Calculated properties

DFT-HSE06 predicts that ZnPbSn2P3Sb (P1) (-0.5% biaxial strain in the (100) plane) has a calculated lowest direct bandgap of 1.103 eV.
r²SCAN+D3(BJ) predicts that CsRb2YI6 (R3, No. 146) has a calculated lowest direct bandgap of 4.061 eV.
DFT-HSE06 gives AgAlS2 (P3m1, No. 156) (-2.4% biaxial strain in the (11-20) plane, other dimensions held) a calculated lowest direct bandgap of 3.233 eV, a strain energy Es of 14.80 meV atom⁻¹ and an average in-plane stress (σxx + σyy)/2 (tensile > 0) of -5.641 GPa. Experiment gives unstrained AgAlS2 (chalcopyrite, I-42d) a band gap of 3.13 eV.
DFT-PBEsol predicts that KNaTl2Cl4 (P2/m, No. 10) (on the lattice of KNaTl2Br4) has a calculated lowest direct bandgap of 3.355 eV.
DFT-HSE06 predicts that BAl4PSb4 (R3m, No. 160) has a calculated lowest direct bandgap of 0.378 eV.
r²SCANh gives ordered CaS0.5Se0.5 (R-3m, No. 166) (+1.5% biaxial strain in the (0001) plane, other dimensions held) a calculated lowest direct bandgap of 4.104 eV.
DFT-HSE06 predicts that In2Ga2AlAs5 (I-4m2) has a calculated lowest direct bandgap of 1.042 eV.
DFT-HSE06 gives Li5CuO4 (C2/m, No. 12) a calculated lowest direct bandgap of 3.172 eV.
DFT-HSE06 predicts that ordered PbSe0.8Te0.2 (R-3m, No. 166) has a calculated lowest direct bandgap of 0.862 eV.
evGW0@r²SCAN gives Rb2HfCl4Br2 (I4/m, No. 87) a calculated lowest direct bandgap of 6.941 eV.
DFT (LDA) predicts that Ba2CN2F2 (P-3m1, No. 164) (on the lattice of Sr2CN2F2) has a calculated lowest direct bandgap of 3.892 eV.
WC predicts that LuTlS2 (R-3m) (on the lattice of LaTlS2) has a calculated lowest direct bandgap of 1.545 eV.
DFT-HSE06 predicts that Cs2B2ZrO6 (R-3m, No. 166) has a calculated lowest direct bandgap of 5.211 eV.
DFT-HSE06 gives Cd3MgSe4 (R3m) a calculated lowest direct bandgap of 1.809 eV.
HSE06+D3 predicts that SrCaI4 (P2/m) (+2% biaxial strain in the (100) plane, other dimensions held) has a calculated lowest direct bandgap of 4.746 eV, a strain energy Es of 3.319 meV atom⁻¹ and an average in-plane stress (σxx + σyy)/2 (tensile > 0) of 0.596 GPa.
DSH predicts that Cu3TaS2Te2 (Cmm2, No. 35) has a calculated lowest direct bandgap of 2.737 eV.
DFT-HSE06 predicts that AlPTeSe3 (P1, No. 1) has a calculated lowest direct bandgap of 1.958 eV.
HISS gives Bi2Te2Se (Immm, No. 71) a calculated lowest direct bandgap of 0.717 eV. When Bi2Te2Se (R-3m) is measured, the band gap is 0.3 eV.
PBE0 gives ordered Sn0.125Si0.875 (P-4m2, No. 115) (+1.2% biaxial strain in the (001) plane) a calculated lowest direct bandgap of 1.628 eV.
DFT-HSE06 gives Ag6TeO6 (R-3, No. 148) a calculated lowest direct bandgap of 1.809 eV.
DFT-HSE06 gives MgCd2Te3 (P3m1, No. 156) a calculated lowest direct bandgap of 1.873 eV.
r²SCAN+rVV10 gives Au2Tl2I3Br5 (P1, No. 1) a calculated lowest direct bandgap of 0.750 eV.
DFT-HSE06 predicts that NaKH2 (R3m) has a calculated lowest direct bandgap of 4.350 eV.
DFT-HSE06 gives SrPbTe2 (R-3m, No. 166) (on the lattice of SrCaTe2) a calculated lowest direct bandgap of 2.121 eV.